Formula	Space group	Case	Functional	Remark	Result
rhombohedral LaAlO3	R-3c	N on O's site next to a vacancy of Al, charge +2, atom: O with 1 N at 1.28 Å and 4 La at 2.67 to 3.00 Å, 1.3 Å from the defect	HSE06 ΔSCF on r2SCAN geometries	such values missed their lab check	O 1s XPS chemical shift relative to the defect-free host 4.04 eV
clean Cu(111) surface	-	O atom (in CO; bonded to C) of reacted Fe(CO)5 (split into C4FeO4 (on Cu) and CO (on Cu)), at a coverage of 1.14/nm²	r2SCAN ΔSCF on r2SCAN+rVV10 geometries	not checked against measurements; other products may be lower	ΔE$_{B}$(O 1s) + Φ(adsorbate-free surface), relative to the average over 5 O bonded to C in gaseous Fe(CO)$_{5}$ -3.85 eV; initial-state part of the O 1s shift (relative to O bonded to C in gaseous Fe(CO)5, a mean over 5 such atoms, after adding the adsorbate-free surface's work function) -0.34 eV; final-state (screening) part of the O 1s shift (relative to O bonded to C in gaseous Fe(CO)5, a mean over 5 such atoms, after adding the adsorbate-free surface's work function) -3.51 eV
Al$_{2}$O$_{3}$ film on the As-terminated GaAs(001) substrate	-	O atom (bonded to 3 Al at 1.75 to 1.85 Å; 3.1 Å from the defect's centre; 1.9 Å into the amorphous Al2O3 from the interface) at an As dangling bond (backed by two Ga and one As) (charge -1; 0.7 Å into the GaAs from the interface) in a stack	PBEsol ΔSCF on HSE06 geometries	atoms' shifts narrowly missed their lab check; one small model of the interface	O 1s chemical shift relative to the same atom in the absence of the defect -0.68 eV; initial-state contribution to the O 1s core-level shift relative to the same atom without the defect -0.63 eV; final-state term of ΔE$_{B}$(O 1s) relative to the same atom in the defect-free model -0.05 eV
aminated monoclinic HfO2(001), with 3.8 bridging NH2 and 3.8 bridging OH per nm²	-	O atom (bonded to H and C; donating an H bond to N, donating an H bond to O) of intact adsorbed acetylacetone (enol), coverage 0.95 per nm²	HSE06 ΔSCF on r2SCAN+rVV10 geometries	not checked against measurements; the surface is metastable, as it has a lower form; at best metastable, as a reacted form is lower	O 1s CLS relative to the O bonded to H and C in gas-phase acetylacetone (Hacac) -0.02 eV
gallium zinc oxide (amorphous, 2 Ga per 1 Zn)	-	O atom (of those within 4 Å) whose 1s level changes most at interstitial H (charge -1)	LAK ΔSCF on r2SCAN geometries	not checked against measurements; a learned potential made the glass; without the cell's charged background, about 0.2 eV higher per unit of positive charge; some sites include a lasting rearrangement of the glass; most sites probably have a lower form	ΔE$_{B}$(O 1s) relative to the O average in the defect-free film (mean of 32 sites) -0.30 eV; minimum ΔE$_{B}$(O 1s) over 32 sites, referenced to the mean for O in the defect-free film -1.10 eV; O 1s core-level binding energy shift relative to the O average in the defect-free film (maximum over 32 sites) 0.73 eV; relative O 1s binding energy (O mean in the defect-free film set to zero), mean across the 14 sites with 2 Ga + 1 Zn coordination -0.39 eV; relative O 1s binding energy (O mean in the defect-free film set to zero), mean across the 4 sites with 2 Ga + 2 Zn coordination -0.06 eV; O 1s ⟨ΔE$_{b}$⟩ over the 7 sites with bonds to 3 Ga (zero at the mean O binding energy of the film without defects) 0.01 eV
amorphous indium gallium zinc oxide with an atomic ratio of In:Ga:Zn = 3:1:1	-	O atom (of a hydroxyl; neighbours Zn at 2.02 Å (which has 4 O), In at 2.19 Å (6 O), In at 2.35 Å (6 O); H at 0.990 Å; 0.99 Å from the defect) at interstitial H (charge +1; as a hydroxyl; nearest metals Zn at 2.3 Å, In at 2.6 Å, In at 2.6 Å, In at 2.6 Å and In at 3.0 Å)	r2SCAN ΔSCF	a learned potential made the glass; the structure isn't a minimum in HSE06; includes a lasting rearrangement of the glass; without the cell's charged background, about 0.2 eV higher per unit of positive charge	O 1s core-level binding energy shift relative to the O average in the defect-free film 1.86 eV
Al$_{2}$O$_{3}$ film on the As-terminated In$_{0.5}$Ga$_{0.5}$As(001) substrate	-	O atom (bonded to 3 Al at 1.80 to 1.84 Å; 3.0 Å from the defect's centre; 1.8 Å into the amorphous Al2O3 from the interface) at an As dangling bond (backed by one Al, one Ga and one In) with O in place of the As (charge 0; 0.7 Å into the In0.5Ga0.5As from the interface) in a stack	PBEsol ΔSCF on HSE06 geometries	atoms' shifts narrowly missed their lab check; one small model of the interface; the alloy is an ordered stand-in	O 1s chemical shift relative to the same atom in the absence of the defect -0.28 eV; initial-state contribution to the O 1s core-level shift relative to the same atom without the defect -0.29 eV; final-state term of ΔE$_{B}$(O 1s) relative to the same atom in the defect-free model 0.01 eV
indium gallium oxide (amorphous, 1 In per 2 Ga)	-	O atom (neighbours Ga at 1.82 Å (which has 4 O), Ga at 1.96 Å (3 O), In at 2.10 Å (5 O); 2.35 Å from the defect) at an O vacancy (charge 0; the missing O was bonded to 1 In and 2 Ga; nearest metals Ga at 1.5 Å, In at 1.9 Å, Ga at 2.4 Å, In at 3.2 Å and Ga at 3.6 Å)	r2SCAN ΔSCF	not checked against measurements; a learned potential made the glass	O 1s core-level binding energy shift relative to the O average in the defect-free film 0.43 eV
gallium zinc oxide (amorphous, 1 Ga per 5 Zn)	-	O atom (of a hydroxyl; neighbours Zn at 1.94 Å (which has 4 O), Zn at 2.01 Å (4 O), Zn at 2.10 Å (4 O); H at 0.994 Å; 0.99 Å from the defect) at interstitial H (charge +1; as a hydroxyl; nearest metals Zn at 2.5 Å, Ga at 2.5 Å, Zn at 2.5 Å, Zn at 2.6 Å and Zn at 2.7 Å)	HSE06 ΔSCF on r2SCAN geometries	a learned potential made the glass; without the cell's charged background, about 0.2 eV higher per unit of positive charge	O 1s core-level binding energy shift relative to the O average in the defect-free film 1.08 eV
hydroxylated α-Al$_{2}$O$_{3}$(1-102) surface with 4.1 terminal and 4.1 bridging OH groups per nm²	-	O atom (bonded to H and C, and to Al of the surface; accepting an H bond from O, donating an H bond to O) of intact adsorbed EtOH, at a coverage of 0.82/nm²	r2SCAN ΔSCF on r2SCAN+rVV10 geometries	not checked against measurements	O 1s binding energy shift referenced to O bonded to H and C in gaseous ethanol -0.49 eV; initial-state part of the O 1s shift (relative to O bonded to H and C in gaseous EtOH) 1.24 eV; final-state (screening) part of the O 1s shift (relative to O bonded to H and C in gaseous EtOH) -1.73 eV
amorphous indium gallium zinc oxide with an atomic ratio of In:Ga:Zn = 2:1:2	-	O atom (of a hydroxyl; neighbours Zn at 2.04 Å (which has 5 O), Zn at 2.08 Å (4 O), In at 2.26 Å (5 O); H at 0.989 Å; 0.99 Å from the defect) at interstitial H (charge -1; as a hydroxyl; nearest metals Zn at 2.4 Å, Zn at 2.5 Å, In at 2.7 Å, In at 2.9 Å and In at 3.0 Å)	r2SCAN ΔSCF	a learned potential made the glass; it may ionize in a larger cell; metals trap two of the electrons, and in HSE06 such forms are almost never as stable as charge +1; includes a lasting rearrangement of the glass; without the cell's charged background, about 0.2 eV higher per unit of positive charge	O 1s core-level binding energy shift relative to the O average in the defect-free film 0.60 eV
chlorinated rutile TiO2(110), with 2.6 terminal Cl and 2.6 bridging Cl per nm²	-	O atom (bonded to H and C; donating an H bond to O) of intact adsorbed HCOOH, coverage 0.87 per nm²	r2SCAN ΔSCF on r2SCAN+rVV10 geometries	not checked against measurements	O 1s BE shift (ref. O bound to H and C in HCOOH gas) -0.92 eV; initial-state O 1s binding-energy shift referenced to O with H and C neighbors in gas-phase HCOOH 1.21 eV; final-state (screening) part of the O 1s shift relative to O bonded to H and C in gaseous HCOOH -2.13 eV